First-principles data

crystal, symmetry, theory, "orbital moments (spins along c, Hf) [μB]", "orbital moments (spins along c, Ir) [μB]", "orbital moments (spins along a, Hf) [μB]", "orbital moments (spins along a, Ir) [μB]"
Hf-Fe-Ir compound Hf2Fe3Ir, #166, r2SCAN+SOC, -0.048, 0.078, -0.044, 0.045